DFT results

Calculations on an N atom (bonded to 2 H and C, and to W of the surface) of intact adsorbed aniline on adsorbate-free W(110) (adsorption density 0.88 nm⁻²) with RPBE ΔSCF on r²SCAN+rVV10 geometries (remark: its lab check passed, but had no case like this) yield a core-level N 1s binding energy (from the Fermi level, calibrated to one measured line) of 400.51 eV. Calculations on a Co_Hf center in m-HfO2 (charge -2, spin 3/2, about C1 symmetry, nucleus: O with 2 Hf at 1.98 to 2.00 Å and 1 Co at 2.16 Å, 2.16 Å from the atom with the most spin) with HSE06 yield a principal ¹⁷O hyperfine value (smallest in size) of -7.07 MHz, a principal ¹⁷O hyperfine value (middle in size) of -7.85 MHz, a principal ¹⁷O hyperfine value (largest in size) of -15.4 MHz and a core-polarization part of the isotropic ¹⁷O hyperfine coupling of 1.69 MHz. Calculations on the gas-phase reaction Sc(OAc)3 → Sc(OAc)2 + OAc with PBE0-D3(BJ) (remark: not checked against measurements) yield a bond dissociation enthalpy at 298 K of 534.8 kJ/mol and a reaction entropy at 298 K and 1 bar of 202 J/(mol K). With rev-vdW-DF2//r²SCAN+rVV10, we obtain for the reaction Ru(tmm)(CO)3 → C7H5O3Ru* + H* (by C-H scission; Ru(tmm)(CO)3 = tricarbonyl(trimethylenemethane)ruthenium) at a full inhibitor layer of butanal (bound by butanal → C4H7O* + ½ H2; 3.8 per nm²), less one molecule per cell, on clean ruthenium (0001) surface (slab cell with a surface area of 1.57 nm²) (remark: not checked against measurements; an unconfirmed saddle; the inhibitors move aside, over an unknown barrier) a transition-state energy (relative to the separated reactants) of 0.04 eV, an activation barrier (from the adsorbed state) of 0.39 eV and a shift of the transition-state energy by the inhibitor (inhibited less uninhibited surface, each at its best site) of 3.07 eV. With RPBE//rev-vdW-DF2, we obtain for decomposition of adsorbed (CH3)2NNH2 to adsorbed N(CH3)2 and adsorbed NH2 on the Cu(111) surface (remark: not checked against measurements) a reaction energy (each species adsorbed separately) of -0.37 eV. Calculations on an O atom (bonded to 1 In and 2 Zn; to 1 In and 3 Zn without the defect; 3.69 Å from the defect) at an O vacancy (charge +2; the missing O was bonded to 1 In, 1 Ga and 1 Zn; nearest metals In at 1.7 Å, Zn at 2.1 Å, Zn at 3.0 Å, Ga at 3.1 Å and Ga at 3.4 Å) in amorphous InGaZnO4 with r2SCAN (remark: not checked against measurements; a learned potential made the glass; includes a lasting rearrangement of the glass; without the cell's charged background, about 0.2 eV higher per unit of positive charge; with the core hole its sign may differ) yield an initial-state O 1s binding-energy shift (relative to its element's mean in the defect-free film) of -0.75 eV and an initial-state O 1s binding-energy shift (relative to the same atom without the defect) of -0.29 eV. With PBE0-D3(BJ)/SMD//B3LYP-D4 with no outer waters, we obtain for the aqueous equilibrium [AgI2]⁻ + I⁻ ⇌ [AgI3]²⁻ (remark: the same calculation in ωB97M-V/SMD missed its lab check; the method's mean absolute error on like measurements is 8.8 log units) a log10 of the binding constant at 25 °C of 0.9. Calculations on an inhibitor layer of aniline (bound by aniline → C6H6N* + H*) on clean RuO2(110) (1.18 nm² supercell, coverage of 0.9 molecules/nm²) with r²SCAN+rVV10 (remark: another form of the layer is likelier) yield a work function of 4.92 eV. Calculations on a Ga atom (bonded to 4 O; 3.36 Å from the defect) at an O vacancy (charge +2; the missing O was bonded to 3 In and 1 Ga; nearest metals Ga at 2.1 Å, In at 2.4 Å, In at 2.6 Å, Ga at 3.2 Å and In at 3.3 Å) in amorphous In-Ga oxide (In:Ga = 2:1) with HSE06 on r²SCAN geometries (remark: such values missed their lab check; a learned potential made the glass) yield a quadrupole coupling C_Q of ⁷¹Ga of 25.7 MHz. With r²SCAN+rVV10, we obtain for monoclinic (P21/c) ZrO2 with Ca on 9.38% of the cation sites and compensating vacancies on 4.69% of the O sites (stress-free, one quasi-random Zr29Ca3O61 cell) a mean Born effective charge of Ca of 2.51 e, a mean Born effective charge of Zr of 5.21 e and a mean Born effective charge of O of -2.60 e. With ωB97M-V/C-PCM//B3LYP-D4, we obtain for the reaction of HF2⁻(aq) with the low-k SiOCH model cluster SiF3-CH3 that cleaves the Si–C bond (1 M etchant, 2 more waters treated explicitly, associative channel) (remark: this method missed its lab check; the change with temperature is unreliable) a log10 of the Eyring rate per bond in s⁻¹ (80 °C, 1 mol/L of etchant) of -6.5. Calculations on the Ge_Ga–V_N center in hexagonal GaN (global-minimum configuration found for each charge state) with DD-r²SCAN (remark: the pair may not be bound; its two charges lie on unlike sites or axes; not checked against measurements) yield a transition level above valence band (+2/+1) of 2.36 eV, a pressure coefficient of the transition level's height above the valence band (+2/+1) of -13 meV/GPa and a pressure coefficient of the transition level's depth below the conduction band (+2/+1) of 50 meV/GPa. Calculations on interstitial C at the coincidence interface of C54 TiSi2(001) with two sheets of graphene (one solute atom per 0.59 nm², matched at 1:4 surface cells, rotated by 0.1°, graphene strained by -2.8% and -3.4%, with a the shortest axis and c the longest) with rev-vdW-DF2 (remark: the same calculation in r2SCAN missed its lab check; an idealized interface, with no sites tried inside the graphene) yield a Rice-Wang change in the work of separation per solute atom (negative if embrittling) (solute on the graphene fracture surface) of 5.79 eV. Calculations on the F–Kr pair (neutral atoms, isolated) (lowest-lying state found, central collision (b = 0), energy in the centre-of-mass frame) with scalar-relativistic LDA (remark: not checked against measurements) yield a distance of closest approach (at 1000 eV) of 0.4344 Å and a distance of closest approach (at 3000 eV) of 0.2836 Å. Calculations on a Mn_Al center in α-Al2O3 in R-3c, No. 167 (-1 charge state with 5 unpaired e⁻) with PBEsol (partly with r²SCAN force constants) + T-matrix (remark: not checked against measurements; the defect's scattering is probably a little low; a weak resonance can come from the cell's size; leaves out scattering by the defect's spin or reorientation) yield a resonant phonon-scattering frequency of 4.8 THz. Calculations on SiCH3* on Si-terminated C54-TiSi2(111) with rev-vdW-DF2 yield a net Bader charge on the adsorbate of -0.15 e, a work function change on adsorption (one adsorbate per 1.36 nm²) of -0.26 eV and a highest harmonic wavenumber of the adsorbate of 3028 cm-1. With r2SCAN, we obtain for S impurity at the Σ9 (221)[1-10] symmetric tilt grain boundary in face-centered cubic Ag (substitutional at the most open Ag site, one solute per 0.76 nm²) (remark: this method missed its lab check) a segregation energy from a substitutional site in bulk Ag (negative if bound) of -0.29 eV. With transition-state theory on rev-vdW-DF2//r²SCAN+rVV10, we obtain for the reaction pyrrole → C4H4N* + H* (by C-H scission) on clean molybdenum (110) surface (1.12 nm² slab cell, gas phase at 10 Pa) (remark: this method missed its lab check on sticking probabilities) a Arrhenius activation energy of the reaction from the adsorbed state (250 °C) of 0.71 eV, a log10 of the rate constant of the reaction from the adsorbed state in s⁻¹ (250 °C) of 6.8, a log10 of the reverse rate constant in s⁻¹ (250 °C) of 3.8 and a log10 of the reaction probability per collision (250 °C) of 0.0. Calculations on the Cl–Y pair (neutral atoms, isolated) (unrestricted formalism, lowest electronic state obtained) with scalar-relativistic r²SCAN yield a net number of unpaired spins (2 Å apart) of 0.00 and a net number of unpaired spins (2.2 Å apart) of 0.00. Calculations on initially bare Si0.5Ge0.5(100), with buckled dimers (p(2×2)), after adsorbing 9.8 Br per nm² (A = 1.23 nm² per surface cell) with r²SCAN+rVV10 (remark: a rebuilt layer, which a real surface needn't reach; one random arrangement of the alloy) yield a mean Bader charge before the modification (surface Si bonded to 1 Br of the added atoms) of 0.15 e, a mean Bader charge after the modification (surface Si bonded to 1 Br of the added atoms) of 0.73 e, a mean length of the intact back bonds to Ge, Si before the modification (surface Si bonded to 1 Br of the added atoms) of 2.405 Å and a mean length of the intact back bonds to Ge, Si after the modification (surface Si bonded to 1 Br of the added atoms) of 2.383 Å. With RPBE//rev-vdW-DF2, we obtain for scission of SiFI* into SiF* and I* on the (011) face of PtSi terminated by Si (axes b < a < c) (remark: not checked against measurements) a reaction energy (each species adsorbed separately) of -0.46 eV. Calculations on the gas-phase dissociation AlH(NMe3)⁺ → Al(NMe3)⁺ + H with ωB97M-V//ωB97X-D3(BJ) (remark: not checked against measurements) yield a dissociation energy at 0 K of 1.34 eV. Calculations on the gas-phase reaction In(CH2Ph)Cl2 → InCl2 + CH2Ph with PBE0-D3(BJ) (remark: not checked against measurements) yield a bond dissociation enthalpy at 298 K of 197.5 kJ/mol and a reaction entropy at 298 K and 1 bar of 171 J/(mol K). Calculations on the H–In pair (neutral atoms, isolated) (lowest-energy electronic state found) with scalar-relativistic r²SCAN yield a highest occupied orbital energy (1.2 Å apart) of -4.34 eV, a highest occupied orbital energy (1.3 Å apart) of -4.49 eV and a highest occupied orbital energy (1.4 Å apart) of -4.62 eV.